HSE predicts that a (100) film of Au6AgIn2 (about 9 Å thick, with Sn for the outermost In) has a WF of 4.5 eV.

GGA-PBEsol gives hexagonal Ti2CoGa3 (10-10) (space group P63/mmc, No. 194) (8.7 Å film) a WF of 4.0 eV.

GGA-PBEsol gives the (10-10) surface of Ca2MgIn6 (space group P-3m1) (11.1 Å film) a WF of 3.5 eV.

GGA-PBEsol gives the (100) surface of Y5CS5 (space group C2/m) (17.2 Å film) a WF of 3.5 eV.

HSE gives tetragonal CaLaS2 (110) (space group P4/mmm, No. 123) (8.6 Å film) (remark: doubtful) a WF of 1.9 eV.

TM gives a film, in (001) orientation, of WMoIrAg (about 10 Å thick (on the ordered crystal's own axes), with Ru for the outermost Mo) a WF of 4.8 eV.

rev-vdW-DF2 predicts that rhombohedral Pd3AuSn6 (11-20) (space group R-3m, No. 166) (4.4 Å film) has a WF of 4.5 eV.

vdW-DF3-opt2 predicts that tetragonal IrPt (100) (space group P4/nmm, No. 129) (6.8 Å film) has a WF of 5.3 eV.

BLYP predicts that cubic TiTaNbIr (110) (space group F-43m, No. 216) (8.9 Å film) has a WF of 4.1 eV.

HSE gives trigonal Au3Ag2In4 (11-20) (space group P3m1, No. 156) (9.0 Å film) a WF of 4.3 eV.

r²SCAN gives tetragonal HfRuPdGa (100) (space group I-4m2, No. 119) (10.5 Å film) a WF of 4.2 eV.

optB86b-vdW predicts that rhombohedral Hf2GaN (11-20) (space group R-3m, No. 166) (9.5 Å film) has a WF of 3.6 eV.

r²SCAN predicts that tetragonal La2Rh2Pd (100) (space group P4/mbm, No. 127) (11.0 Å film) has a WF of 3.0 eV.

DFT-LDA gives a film, in (0001) orientation, of Ti6Al2O (about 9 Å thick (on the ordered crystal's own axes), with Hf for the outermost Ti) a WF of 4.6 eV.

r2SCAN+rVV10 predicts that the (110) surface of MnRu5Ga4 (space group P4/mmm) (8.4 Å film) (remark: doubtful) has a WF of 4.8 eV.

r²SCAN predicts that tetragonal RuNiCuAl2 (110) (space group I4mm, No. 107) (6.3 Å film) has a WF of 4.8 eV.

GGA-PBEsol predicts that orthorhombic V5Ge (010) (space group Cmmm, No. 65) (6.1 Å film) has a WF of 5.1 eV.

r²SCAN gives monoclinic YHf2Zr3N6 (100) (space group C2/m, No. 12) (20.6 Å film) a WF of 2.2 eV.

GGA-PBEsol predicts that the (010) surface of La2CoAg (space group P21/m) (8.9 Å film) has a WF of 2.7 eV.

HSE12 predicts that a film, in (110) orientation, of Mg4ZnGa (about 12 Å thick, with Al for the outermost Ga) has a WF of 3.9 eV.

GGA-PBEsol predicts that P substituting for Se in a sheet of Sn2Te2Se (1 in 7) has a WF of 4.8 eV.

rev-vdW-DF2 predicts that trigonal Hf6In2N (0001) (space group P-3m1, No. 164) (10.2 Å film) has a WF of 4.7 eV.

GGA-PBEsol predicts that B19 MoRh (100) (11.0 Å film) has a WF of 4.8 eV.

GGA-PBEsol gives hexagonal Ni3Sn (10-10) (space group P63/mmc, No. 194) (9.1 Å film) a WF of 4.5 eV.

TASK gives a film, in (10-10) orientation, of Pt3GeBi5 (about 11 Å thick (on the ordered crystal's own axes), with Sb for the outermost Bi) a WF of 4.4 eV.

r2SCAN+SOC gives monoclinic CuInGa3 (010) (space group P21/m, No. 11) (3.9 Å film) a WF of 4.3 eV.

HSE gives a two-dimensional crystal of rhombohedral Sn2Te3 (space group R-3m, No. 166) (3 layers) a WF of 4.9 eV.

r2SCAN+rVV10 gives tetragonal RuB (110) (space group I41md, No. 109) (7.0 Å film) a WF of 4.3 eV.

HISS+SOC predicts that the (11-20) surface of YAuSi (space group P63mc) (10.6 Å film) has a WF of 4.0 eV.

PBEsol+D3(BJ) predicts that trigonal In2GaN3 (10-10) (space group P-3m1, No. 164) (11.1 Å film) has a WF of 5.1 eV.

r²SCAN predicts that cubic Sc6In2N (111) (space group Fm-3m, No. 225) (20.6 Å film) has a WF of 3.9 eV.

r2SCAN+rVV10 predicts that monoclinic Sr2Ni2Sn2N (010) (space group C2/m, No. 12) (8.3 Å film) has a WF of 3.8 eV.